CuS₃TlZr (Cmcm) / the study of doping limits (r2SCAN+rVV10, against HSE06's band edges) / n-type pinning energy below the CBM 0.00 eV / p-type Fermi level limit above E_v -0.18 eV
GeTe₂ (P2₁/c) / the study of doping limits (r2SCAN+rVV10, against HSE06's band edges) / n-type pinning energy below the CBM -0.063 eV / p-type Fermi level limit above E_v 0.07 eV
RbTe₂Y (P6₃/mmc) / the study of doping limits (r2SCAN, against HSE06's band edges) / n-type pinning energy below the CBM -0.88 eV / p-type Fermi level limit above E_v -0.52 eV
ScInSe2 (R-3m) / the study of doping limits (r2SCAN, against HSE06's band edges) / n-type pinning energy below the CBM 0.898 eV
P₅Tm (P2₁/m) / the study of doping limits (r2SCAN+rVV10, against HSE06's band edges) / n-type pinning energy below the CBM -1.17 eV
Al17O21N3 (P1) / the study of doping limits (r2SCAN, against HSE06's band edges) / n-type pinning energy below the CBM 1.50 eV / p-type Fermi level limit above E_v 3.19 eV
Ba2ZnAs2 (Ibam) / the study of doping limits (r2SCAN, against HSE06's band edges) / n-type pinning energy below the CBM 0.21 eV / p-type Fermi level limit above E_v -0.28 eV / min(n-type doping limit below CBM, p-type doping limit above VBM) -0.28 eV
Cu₂GeS₂Se (Imm2) / the study of doping limits (r2SCAN, against HSE06's band edges) / n-type pinning energy below the CBM -0.106 eV / p-type Fermi level limit above E_v -1.02 eV
AsLaTe (Pnma) / the study of doping limits (r2SCAN, against HSE06's band edges) / n-type pinning energy below the CBM -0.71 eV / p-type Fermi level limit above E_v -0.37 eV
Ag₂SiTe₄Zn (I4̄) / the study of doping limits (r2SCAN, against HSE06's band edges) / n-type pinning energy below the CBM 0.763 eV / p-type Fermi level limit above E_v -0.05 eV
Na₂S₂Zn (Ibam) / the study of doping limits (r2SCAN+rVV10, against HSE06's band edges) / n-type pinning energy below the CBM 0.79 eV / p-type Fermi level limit above E_v 0.22 eV / larger of the n-type and p-type doping limits 0.79 eV
CN₂Na₂ (C2/m) / the study of doping limits (r2SCAN, against HSE06's band edges) / n-type pinning energy below the CBM 0.42 eV / p-type Fermi level limit above E_v 1.23 eV / larger of the n-type and p-type doping limits 1.23 eV
Sr5La6Nb4O24 (C2/c) / the study of doping limits (r2SCAN, against HSE06's band edges) / n-type pinning energy below the CBM 1.01 eV / p-type Fermi level limit above E_v 1.96 eV
ordered Hg₀.₂₅Zn₀.₇₅Se (P4̄3m) / the study of doping limits (r2SCAN+rVV10, against HSE06's band edges) / n-type pinning energy below the CBM 0.02 eV / p-type Fermi level limit above E_v -0.29 eV / min(n-type doping limit below CBM, p-type doping limit above VBM) -0.29 eV
stannite Cu₂SiTe₄Zn / the study of doping limits (r2SCAN, against HSE06's band edges) / n-type pinning energy below the CBM 0.67 eV / p-type Fermi level limit above E_v -0.11 eV / min(n-type doping limit below CBM, p-type doping limit above VBM) -0.11 eV
KSbSn (P6₃mc) / the study of doping limits (r2SCAN, against HSE06's band edges) / n-type pinning energy below the CBM -0.20 eV / p-type Fermi level limit above E_v -0.68 eV